[r2SCAN+rVV10] PbZrSi₂O₈ (space group Pmma, no. 51), (100) surface: semi-local DFT ionization potential (IP) = 8.18 eV, electron affinity Eea calculated with a semilocal XC functional = 6.28 eV